1. wurtzite GaN, interstitial iridium atom, overall spin moment 1 μB when the defect charge is 0, 0 μB when it is -1: DFT-r2SCAN (remark: such energies were too low in their lab check) Franck-Condon photoionization energy for electron release from charge -1 0.89 eV, vertical transition energy for radiative hole capture, initial charge state -1 1.48 eV
2. β-Si3N4 (space group P63/m), N on Si's site, net spin 1 μB at charge -4 and 0 μB at charge -5: HISS (remark: one charge is never the lowest (negative U); the same atoms are lower as another defect; an unsure charge correction; such values missed their lab check) Franck-Condon photoionization energy for electron release from charge -5 3.01 eV, vertical transition energy for radiative hole capture, initial charge state -5 3.62 eV
3. InGaZnO4 (space group P2/m), W on In's site, with its cations ordered, on the In site with 6 O neighbours at a mean 2.19 Å, net spin 1 μB at charge +2 and 2 μB at charge +1: DD-r2SCAN (remark: such values missed their lab check) Franck-Condon photoionization energy for electron release from charge +1 2.02 eV, vertical transition energy for radiative hole capture, initial charge state +1 2.06 eV
4. β-Ga2O3 (space group C2/m), C on O's site, on the O site with 3 Ga neighbours at a mean 1.87 Å, net spin 0 μB at charge 0 and 1 μB at charge -1: DFT-HSE06 (remark: such energies were too low in their lab check) Franck-Condon photoionization energy for electron release from charge -1 2.22 eV
5. zinc-blende GeSi, interstitial vanadium atom, atomically ordered alloy, net magnetization 2 μB/cell (q = +1), 1 μB/cell (q = 0), metastable structure at q = +1: HISS (remark: a lower electronic state was found; the spin is unsure; such values missed their lab check) Franck-Condon photoionization energy for electron release from charge 0 0.21 eV, vertical transition energy for radiative hole capture, initial charge state 0 1.14 eV
6. monoclinic HfO2, substitutional rhodium on the hafnium site, N↑ − N↓ equivalent to 0 μB at q = -3 and 1 μB at q = -4, higher-lying local minimum at q = -3: HISS (remark: a lower electronic state was found; one charge is never the lowest (negative U); such values missed their lab check) Franck-Condon photoionization energy for electron release from charge -4 2.53 eV
7. diamond cubic Si (space group Fd-3m), Cu on Si's site, net spin 0 μB at charge -1 and 1 μB at charge -2: DFT-r2SCAN (remark: the spin is unsure; such energies were too low in their lab check) Franck-Condon photoionization energy for electron release from charge -2 0.10 eV, vertical transition energy for radiative hole capture, initial charge state -2 0.68 eV
8. corundum (Al2O3), substitutional rhodium on the aluminum site, overall spin moment 1 μB when the defect charge is -3, 0 μB when it is -4: HISS (remark: one charge is never the lowest (negative U); an unsure charge correction; such values missed their lab check) Franck-Condon photoionization energy for electron release from charge -4 2.97 eV, vertical transition energy for radiative hole capture, initial charge state -4 6.47 eV
9. monoclinic O2Zr, substitutional cobalt on the zirconium site, overall spin moment 5 μB when the defect charge is 0, 4 μB when it is -1: HISS (remark: the host also self-traps holes; such values missed their lab check) vertical optical transition energy for hole ionization at q = 0 2.94 eV
10. cubic C (space group Fd-3m), hafnium substitutional, overall spin moment 0 μB when the defect charge is 0, 1 μB when it is -1: HISS (remark: such values missed their lab check) Franck-Condon photoionization energy for electron release from charge -1 0.52 eV, vertical transition energy for radiative hole capture, initial charge state -1 5.50 eV
11. 4H-SiC (space group P63mc), B on Si's site next to a vacancy of C, on the hexagonal site of C and the quasi-cubic site of Si, net spin 1 μB at charge 0 and 0 μB at charge -1: DFT-r2SCAN (remark: such energies were too low in their lab check) Franck-Condon photoionization energy for electron release from charge -1 0.80 eV, vertical transition energy for radiative hole capture, initial charge state -1 1.81 eV